First-principles data

Compound  Symmetry  Functional  V/N [Å³/atom]
monoclinic MnV<sub>2</sub>O<sub>6</sub>  No. 12  r2SCAN+U  19